First-principles data

bare InAs(110) surface, surface In atom (bonded to 3 As, and to O of the adsorbate; 0.3 Å below the adsorbate-free surface's top heavy atom) beside the adsorbed product of the step MeOH → OMe* + H* (MeOH dissociates at a bond to H), adsorbate coverage of 0.64 per nm² by HSE06 ΔSCF on r²SCAN+rVV10 geometries (remark: its lab check passed, but had no case like this; its calibration, in a metal, may not carry over; the product may have lower forms) -> core-level In 3d5/2 binding energy (from the vacuum level of the adsorbate-free surface, calibrated to one measured line) 448.75 eV
bare (111) surface of cubic bixbyite In₂O₃, surface In atom (bonded to 5 O, and to Cl of the adsorbate; 0.9 Å below the adsorbate-free surface's top heavy atom; one of 2 alike) beside reacted TiCl4 (split into Cl3Ti (on In and O) and Cl (on In)), adsorbate coverage of 0.56 per nm² by HSE06 ΔSCF on r²SCAN+rVV10 geometries (remark: its lab check passed, but had no case like this; its calibration, in a metal, may not carry over; other products may be lower) -> core-level In 3d5/2 binding energy (from the vacuum level of the adsorbate-free surface, calibrated to one measured line) 449.70 eV